{"compound": "AlNb2N", "space_group": "P63/mmc", "system": "(10-10) biaxial strain, ε = -1.2%", "method": "HSE06 hybrid DFT", "V/N [A^3/atom]": 13.6}
{"compound": "Y5AgIn4", "space_group": "P4/mmm", "method": "PET-OMat-S (machine-learned potential)", "V/N [A^3/atom]": 26.2}
{"compound": "Pb2SeTe", "space_group": "Imma", "method": "PET-OMAD-S (machine-learned potential)", "V/N [A^3/atom]": 31.0}
{"compound": "C4N4O4Sn", "space_group": "P21/c", "method": "rVV10", "V/N [A^3/atom]": 14.6}
{"compound": "Fe3Al", "space_group": "Fm-3m", "system": "-1% biaxial strain in the (111) plane", "method": "r2SCAN meta-GGA", "remark": "doubtful", "V/N [A^3/atom]": 12.0}
{"compound": "AgInSn", "space_group": "C2/m", "method": "HSE06 hybrid DFT", "remark": "doubtful: it relaxed to a cell whose proportions differ from the given one's by over 8%", "V/N [A^3/atom]": 25.0}
{"compound": "Au3PdSr4", "space_group": "Pmm2", "method": "r2SCAN meta-GGA", "V/N [A^3/atom]": 29.0}
{"compound": "Cs3Cl2Br", "space_group": "P-6m2", "system": "-0.8% [0001] uniaxial strain", "method": "DFT-LDA", "V/N [A^3/atom]": 39.9}